HfZrGe2O8 [I-4], neutral Ge vacancy (site 1 of 2), 24-atom cell, from the pure elements by DFT (LDA) (remark: doubtful: it includes the strain energy of another functional's geometry) -> defect formation energy 11.81 eV
CaFe₂PAs [I4mm], neutral Fe vacancy, supercell size: 25 atoms, reference: pure elements by DFT (LDA) (remark: doubtful: it includes the strain energy of another functional's geometry) -> defect formation energy 0.99 eV
TiSnS₂Se₂ [P3m1], neutral Sn-on-Ti antisite defect, supercell size: 24 atoms, reference: pure elements by PBE+D3(BJ) -> defect formation energy 2.75 eV
Pd6GeSi2 [P3], neutral N interstitial, 27-atom cell, from the pure elements by PET-MAD-S 1.6 (machine-learned potential) -> defect formation energy 1.77 eV
HfZrTiGeO₈ [I4̄], neutral O self-interstitial, supercell size: 24 atoms, reference: pure elements by DFT-PBEsol -> defect formation energy 2.02 eV
KPb₂ [Fd3̄m], neutral Pb vacancy, K-rich environment, 24 atoms per supercell by DFT-PBE -> defect formation energy 0.48 eV
Ga₆P₅As [Pmm2], neutral As-on-P antisite defect (site 3 of 3), supercell size: 24 atoms, reference: pure elements by PBEsol+D3 (remark: doubtful: it includes the strain energy of another functional's geometry) -> defect formation energy 0.08 eV
PdNi₃Si₄ [Pm], neutral Si-on-Ni antisite defect (site 3 of 3), supercell size: 32 atoms, reference: pure elements by SevenNet-0 (machine-learned potential) -> defect formation energy 1.36 eV
ordered CoGe₀.₂₅Si₀.₇₅ [R3], neutral interstitial H, supercell size: 32 atoms, reference: pure elements by AM05 (remark: doubtful: it includes the strain energy of another functional's geometry) -> defect formation energy 0.62 eV
Zr₃Ta₃Al₂C₄ [P3̄m1], neutral Zr vacancy (6-fold site), supercell size: 36 atoms, reference: pure elements by PET-OMAD-S (machine-learned potential) -> defect formation energy 6.23 eV
YTiSi [P4/nmm], neutral Si vacancy, 24-atom cell, from the pure elements by DFT-PBE -> defect formation energy 3.23 eV
Cs₂NaCl₃ [P3̄m1], neutral Na vacancy, supercell size: 24 atoms, reference: pure elements by MACE-MPA-0 (machine-learned potential) -> defect formation energy 3.13 eV
ScIn₂GaO₆ [R3], neutral In vacancy (site 2 of 2), supercell size: 40 atoms, reference: pure elements by MACE-MPA-0 (machine-learned potential) -> defect formation energy 6.60 eV
BiIn₂SbTe₆, neutral In-on-Te antisite defect (next to 2 Bi and 1 In) in a sheet, supercell size: 20 atoms, reference: pure elements by PBEsol+D3(BJ) (remark: doubtful: it includes the strain energy of another functional's geometry) -> defect formation energy 1.47 eV
ordered Hf₀.₅Zr₀.₅O₂ [I4₁/a], neutral Hf vacancy, supercell size: 24 atoms, reference: pure elements by DFT-PBEsol -> defect formation energy 17.10 eV
WMoS₃Te [P3m1], neutral S-on-Mo antisite defect (site 1 of 2), supercell size: 36 atoms, reference: pure elements by RPBE (remark: doubtful: it includes the strain energy of another functional's geometry) -> defect formation energy 6.22 eV
RuCo₂PtAl₄ [Cmmm], neutral Co-on-Pt antisite defect, -1.5% biaxial strain in the (001) plane ({100} in the parent tetragonal cell), 32-atom supercell, referenced to the pure elements by TPSS (remark: doubtful: it includes the strain energy of another functional's geometry) -> defect formation energy 0.94 eV
Al₃PAs₂ [Imm2], neutral Al vacancy (next to 2 As and 2 P), supercell size: 30 atoms, reference: pure elements by MACE-MPA-0 (machine-learned potential) -> defect formation energy 3.71 eV
La4Sb3 [I-43d], neutral Sb vacancy, 28-atom cell, La-rich by WC (remark: doubtful: it includes the strain energy of another functional's geometry) -> defect formation energy 1.21 eV
Co₃NiSi₄ [R3], neutral Ni vacancy, supercell size: 32 atoms, reference: pure elements by MACE-MPA-0 (machine-learned potential) -> defect formation energy 1.27 eV
ordered In₀.₅Ga₀.₅N [R3m], neutral N vacancy (next to 3 Ga and 1 In), supercell size: 28 atoms, reference: pure elements by revPBE (remark: doubtful: it includes the strain energy of another functional's geometry) -> defect formation energy 2.07 eV
Ge5Si3 [Cm], neutral Si-on-Ge antisite (site 4 of 10), 32-atom cell, Ge-rich by SCAN (remark: doubtful: it includes the strain energy of another functional's geometry) -> defect formation energy -0.06 eV
ordered Al₀.₅Ga₀.₅P [P4̄m2], neutral Al-on-Ga antisite defect (site 1 of 2), supercell size: 24 atoms, reference: pure elements by revPBE+D3 (remark: doubtful: it includes the strain energy of another functional's geometry) -> defect formation energy -0.37 eV
Ba₂LaCu₃O₆ [P4/mmm], neutral O vacancy (5-fold site), supercell size: 24 atoms, reference: pure elements by MACE-MPA-0 (machine-learned potential) -> defect formation energy 4.13 eV